Computed values

compound, symmetry, case, method, remark, result
Ag2SiTe3, Cm, -, PBEsol, -, mean bond length between the Ag site and its 4 nearest neighbours 2.716 Å
Cu2SnGeO6, Pmm2, -1.5% biaxial strain in the (001) plane, r2SCAN+D3(BJ), -, atomic volume 11.6 Å^3/atom
Sr2Ge3O8, C2/m, -, GW (G₀W₀@HSE06), -, calculated energy gap 5.62 eV
Li2ReI6, P-31m, -, r2SCAN+rVV10, not the ground state, calculated energy gap 1.18 eV
MnZn2InN, P4/mmm, on the lattice of MnCo2InN, PBEsol, -, mean bond length between the Zn site and its 2 nearest neighbours 1.913 Å
Hf2ReS3Se3, Cm, -, r2SCAN+D3(BJ), -, atomic volume 21.7 Å^3/atom
Y6Cu4AgAu, I4/mmm, -, r2SCAN, -, average DOS within approximately ±0.4 eV of the Fermi level 0.623 states/eV per atom; Voigt–Reuss–Hill shear modulus 33.00 GPa; Young's modulus (Voigt–Reuss–Hill average) 86.67 GPa; elastic modulus C11 121.6 GPa; elastic modulus C12 50.43 GPa; elastic modulus C13 57.84 GPa
PdSe2, Pa-3, -, PBEsol+DMFT, -, maximum PM-phase persistent d-shell moment 0.074 μ_B; largest instantaneous d-electron local moment 0.895 μ_B; mass enhancement factor 1.086